DFT results

Task: estimate the r2SCAN result for near-interface C interstitial in the nitrided SiO₂/4H-SiC(112̄0) stack (interface 2, site 7.3 Å inside 4H-SiC, bonding (1C, 2Si) at +2 and (1C, 3Si) at -2) (remark: one site in one model; the same calculation in HSE06 missed its lab check).
Answer: defect effective U parameter centered on charge state +1 0.58 eV, defect effective U parameter centered on charge state 0 1.15 eV and defect effective U parameter centered on charge state -1 0.16 eV